[r2SCAN+rVV10] Rb₄Ag₂BiSb [Amm2, no. 38]: NN Ag–Sb separation = 2.70 angstrom, NN Ag–Bi separation = 2.77 angstrom, NN Rb–Rb separation = 3.69 angstrom, NN Rb–Sb separation = 3.72 angstrom
[r2SCAN+rVV10] Cs₂UO₂Se₂ [C2/m, no. 12]: NN U–O separation = 1.82 angstrom, NN U–Se separation = 2.86 angstrom, NN Cs–O separation = 3.06 angstrom